First-principles data

crystal & space group & case & method & remark & ω$_{max}$(Γ) [cm^-1] \\
\hline
WSSe & - & sheet, in-plane ε$_{xx}$ = ε$_{yy}$ = +1.6% & Stillinger-Weber (force field) & without LO-TO splitting & 483 \\
monoclinic WGeSi & C2/m & - & MACE-MPA-0 (machine-learned potential) & without LO-TO splitting & 366 \\